Formula, Symmetry, Theory, Highest long-lived on-site d-electron moment in the paramagnetic (PM) phase [Bohr magnetons], max. instantaneous d moment [Bohr magnetons]
NbWV2S8, P3m1, PBEsol+DMFT, 0.509, 1.817